monoclinic Ca4ZnCuO6 (space group C2/m); GGA-PBEsol; lowest optical phonon at the zone centre (negative if imaginary): 39.04 cm⁻¹
VMo3 (space group P4/mmm); MACE-MPA-0 (machine-learned potential); lowest optical phonon at the zone centre (negative if imaginary): 174.4 cm⁻¹
tetragonal CsRbCa2Bi2 (space group P4mm); PET-MAD-S 1.6 (machine-learned potential); lowest optical phonon at the zone centre (negative if imaginary): 45.83 cm⁻¹; mean lattice thermal conductivity at 300 K: 1.679 W/(m K); lattice thermal conductivity across the c axis at 300 K: 2.068 W/(m K); lattice thermal conductivity along the c axis at 300 K: 0.901 W/(m K); mean lattice thermal conductivity at 300 K with a single isotope of each element: 1.700 W/(m K)
rhombohedral Al2GaB6 (space group R-3m); SG4; lowest optical phonon at the zone centre (negative if imaginary): 162.7 cm⁻¹
HfTaAl2 (space group Cmmm), on the lattice of TiTaAl2; HSE; lowest optical phonon at the zone centre (negative if imaginary): 82.07 cm⁻¹
orthorhombic BaPbZr2O6 (space group Imm2); r²SCAN; lowest optical phonon at the zone centre (negative if imaginary): 24.41 cm⁻¹; mean electronic relative permittivity: 4.976; long-wavelength refractive index (mean over directions): 2.231
tetragonal LiAlI4 (space group I-4), -1.5% biaxial strain in the (100) plane, other dimensions held; r²SCAN; lowest optical phonon at the zone centre (negative if imaginary): 32.61 cm⁻¹
orthorhombic VRu2 (space group Immm), -1.6% biaxial strain in the (100) plane; MACE-MPA-0 (machine-learned potential); lowest optical phonon at the zone centre (negative if imaginary): 76.30 cm⁻¹
orthorhombic WRuAg2 (space group Amm2); PET-OMat-S (machine-learned potential); lowest optical phonon at the zone centre (negative if imaginary): 59.18 cm⁻¹
trigonal Co2AuSn2 (space group P3m1), at 3 GPa; HSE (remark: doubtful); lowest optical phonon at the zone centre (negative if imaginary): -70.75 cm⁻¹
orthorhombic ZrPt2 (space group Immm); r²SCAN; lowest optical phonon at the zone centre (negative if imaginary): 80.91 cm⁻¹
cubic V3W (space group Fm-3m); SOGGA; lowest optical phonon at the zone centre (negative if imaginary): 210.5 cm⁻¹
orthorhombic NbZr2C (space group Cmcm), +3% biaxial strain in the (010) plane, other dimensions held; r²SCAN; lowest optical phonon at the zone centre (negative if imaginary): -82.91 cm⁻¹
monoclinic HfZrNiS4 (space group Cm), +2% biaxial strain in the (001) plane, other dimensions held; PET-OMat-S+D3(BJ) (machine-learned potential); lowest optical phonon at the zone centre (negative if imaginary): 93.44 cm⁻¹
trigonal Ta2WSiC4 (space group P3m1), -1.6% biaxial strain in the (0001) plane; r²SCAN; lowest optical phonon at the zone centre (negative if imaginary): 56.80 cm⁻¹
cubic MgHfCuZn (space group F-43m); SevenNet-l3i5 (machine-learned potential); lowest optical phonon at the zone centre (negative if imaginary): 118.9 cm⁻¹
rhombohedral Ca2Co3Cu (space group R-3m); r²SCAN; lowest optical phonon at the zone centre (negative if imaginary): 127.2 cm⁻¹
cubic ScAg4Al (space group F-43m), on the lattice of ScCu4Al; HSE; lowest optical phonon at the zone centre (negative if imaginary): -96.55 cm⁻¹
monoclinic Sr2Ge4Te5S (space group C2/m); HSE; lowest optical phonon at the zone centre (negative if imaginary): -129.5 cm⁻¹
rhombohedral MgCd2ZnSe4 (space group R3m); r²SCAN; lowest optical phonon at the zone centre (negative if imaginary): 29.39 cm⁻¹
orthorhombic RbKPdBr4 (space group Pmmm), at 6 GPa; GGA-PBEsol; lowest optical phonon at the zone centre (negative if imaginary): 75.78 cm⁻¹
NaCl-type MgSe, +2.4% uniaxial strain along [001]; r²SCAN; lowest optical phonon at the zone centre (negative if imaginary): 130.7 cm⁻¹; mean electronic relative permittivity: 5.758; long-wavelength refractive index (mean over directions): 2.400; birefringence (extraordinary less ordinary index): 0.016 [expt.: unstrained MgSe (rock salt, Fm-3m): refractive index = 2.44 (at 589 nm); unstrained MgSe (rock-salt, Fm-3m): electronic permittivity = 5.95]
hexagonal Mn3N (space group P-6m2); DFT-LDA; lowest optical phonon at the zone centre (negative if imaginary): 199.7 cm⁻¹
tetragonal In2GeTe (space group I-42d), -1.6% biaxial strain in the (001) plane; GGA-PBEsol; lowest optical phonon at the zone centre (negative if imaginary): 35.46 cm⁻¹